Simulation summary

Compound & Space group & System & Method & E(compound) − E(competing-phase mixture) in DFT-LDA [meV per atom] \\
\hline
Sc2ZnN & Cmcm, no. 63 & compare: mixture & LDA against the same mixture relaxed again & 14 \\
ZrMoN & P4/nmm, no. 129 & compare: mixture & LDA against the same mixture relaxed again & 27 \\
Pa4Al3 & P6/mmm, no. 191 & compare: mixture & LDA against the same mixture relaxed again & 61 \\
Pd7Se2 & P21/c & compare: mixture & LDA against the same mixture relaxed again & 11 \\